Simulation summary

* bcc W Σ5 (310)[001] symmetrical tilt grain boundary containing Sn, substitutional at W site, 6.3 solute atoms/nm²: LAK + Landauer transport (remark: the same calculation in r2SCAN missed its lab check on pure metals' clean boundaries; the solute changed the boundary's structure; may not be converged) change in specific resistance relative to the clean grain boundary 2.24 fΩ m², resistance-area product 3.52 fΩ m², mean electron reflection probability 73.0 %, specific Landauer conductance (per unit area) 0.2070 ×10¹⁵ S/m²
* Ru impurity at the fcc Rh Σ9 (114)[1-10] symmetric tilt GB, substitutional at Rh site, 0.82 solute atoms/nm²: LAK + Landauer transport (remark: the same calculation in r2SCAN missed its lab check on pure metals' clean boundaries; may not be converged) change in specific resistance relative to the clean grain boundary 0.008 fΩ m², resistance-area product 0.407 fΩ m², mean electron reflection probability 49.3 %, specific Landauer conductance (per unit area) 1.211 ×10¹⁵ S/m²
* Mg at the Σ3(111)[1-10] coherent twin boundary in fcc Ir, substitutional at Ir site, 3.12 solute atoms/nm²: PBEsol + Landauer transport (remark: the same calculation in r2SCAN missed its lab check on pure metals' clean boundaries; may not be converged) change in specific resistance relative to the clean grain boundary 0.283 fΩ m², resistance-area product 0.380 fΩ m², mean electron reflection probability 42.1 %, specific Landauer conductance (per unit area) 1.108 ×10¹⁵ S/m²
* Zn solute at the bcc Mo Σ13 (510)[001] STGB, substitutional at Mo site, 3.95 solute atoms/nm²: LAK + Landauer transport (remark: the same calculation in r2SCAN missed its lab check on pure metals' clean boundaries; the solute changed the boundary's structure; may not be converged) change in specific resistance relative to the clean grain boundary 0.302 fΩ m², resistance-area product 0.927 fΩ m², mean electron reflection probability 52.6 %, specific Landauer conductance (per unit area) 0.5668 ×10¹⁵ S/m²
* Mo substituting for Al at the Σ3 (111)[1-10] symmetric tilt grain boundary in CsCl-type NiAl, 3.52 solute atoms/nm²: LAK + Landauer transport (remark: the same calculation in r2SCAN missed its lab check on pure metals' clean boundaries; may not be converged) change in specific resistance relative to the clean grain boundary 0.422 fΩ m², resistance-area product 1.14 fΩ m², mean electron reflection probability 55.1 %, specific Landauer conductance (per unit area) 0.4838 ×10¹⁵ S/m²